First-principles data

When 211 MAX phase Ti2AlC(11-20) (6.1 Å thick film) is calculated with DFT (PBE), the mean distance to the nearest neighbour is 2.208 Å, the distance between the film's outermost nuclei is 4.462 Å and the shortest distance between two atoms is 1.991 Å. When the (100) face of titanium vanadium oxide (TiVO4) in #113 (6.8 Å thick film) is calculated with DFT (PBEsol), the mean distance to the nearest neighbour is 1.822 Å, the distance between the film's outermost nuclei is 6.459 Å and the shortest distance between two atoms is 1.743 Å. We ran PBE+D3(BJ) on a 2D slab of SnSSe in #156 (3 layers thick) and found that its mean distance to the nearest neighbour is 2.638 Å, its height between the outermost atoms is 14.95 Å and its mean spacing of the layers is 5.935 Å. We ran DFT (PBEsol) on the (110) face of PtInGa intermetallic in #216 (10.9 Å thick film) and found that its mean distance to the nearest neighbour is 2.627 Å, its distance between the film's outermost nuclei is 9.092 Å and its shortest distance between two atoms is 2.544 Å. When the (001) face of CoPtAl2 intermetallic in #4 (14.2 Å thick film) is calculated with DFT (PBEsol), the mean distance to the nearest neighbour is 2.420 Å, the distance between the film's outermost nuclei is 13.06 Å and the shortest distance between two atoms is 2.384 Å. We ran DFT (r2SCAN) on perovskite magnesium metagermanate(001) (7.4 Å thick film) and found that its mean distance to the nearest neighbour is 1.896 Å, its distance between the film's outermost nuclei is 6.644 Å and its shortest distance between two atoms is 1.769 Å. We ran DFT (PBEsol) on a slab model of the (110) surface of gallium mononitride (thickness ≈ 11 Å, In substituted for the outermost Ga) and found that its mean distance to the nearest neighbour is 1.957 Å, its height between the outermost atoms is 9.990 Å and its distance from a replaced site to the nearest atom of the rest of the film is 2.050 Å. We ran DFT (PBE) on mitrofanovite Pt3Te4(10-11) (3.5 Å thick film) and found that its mean distance to the nearest neighbour is 2.591 Å, its distance between the film's outermost nuclei is 1.646 Å and its shortest distance between two atoms is 2.560 Å. When MoGeO4(010) in #65 (13.4 Å thick film) is calculated with DFT (PBE) (remark: not the ground state), the mean distance to the nearest neighbour is 1.912 Å, the distance between the film's outermost nuclei is 12.87 Å and the shortest distance between two atoms is 1.811 Å. When ordered Cd0.5Zn0.5Se(11-20) in #156 (8.1 Å thick film) is calculated with DFT (LDA), the mean distance to the nearest neighbour is 2.421 Å, the distance between the film's outermost nuclei is 6.809 Å and the shortest distance between two atoms is 2.343 Å. We ran DFT (PBEsol) on the (10-11) surface of rhombohedral Bi in R-3m (7.4 Å film) and found that its mean distance to the nearest neighbour is 3.082 Å, its distance between the film's outermost nuclei is 5.418 Å and its shortest distance between two atoms is 3.082 Å. We ran DFT (PBEsol) on the (10-10) face of yttrium silver silicide (YAgSi) in #189 (6.0 Å thick film) and found that its mean distance to the nearest neighbour is 2.715 Å, its distance between the film's outermost nuclei is 4.873 Å and its shortest distance between two atoms is 2.641 Å. When the (110) surface of CuBS2 in I-42d (5.3 Å film) is calculated with DFT (PBE), the mean distance to the nearest neighbour is 1.962 Å, the distance between the film's outermost nuclei is 4.365 Å and the shortest distance between two atoms is 1.794 Å. We ran DFT (PBE) on the (100) surface of YTaGa6 in I4mm (4.0 Å film) and found that its mean distance to the nearest neighbour is 2.622 Å, its distance between the film's outermost nuclei is 3.329 Å and its shortest distance between two atoms is 2.458 Å. We ran DFT (LDA) on the (100) face of silver lithium sulfide (AgLiS) in #63 (9.0 Å thick film) and found that its mean distance to the nearest neighbour is 2.347 Å, its distance between the film's outermost nuclei is 7.131 Å and its shortest distance between two atoms is 2.322 Å. We ran DFT (PBE) on the (001) surface of LiNiO2 in I41/amd (6.3 Å film) and found that its mean distance to the nearest neighbour is 1.940 Å, its distance between the film's outermost nuclei is 4.696 Å and its shortest distance between two atoms is 1.889 Å.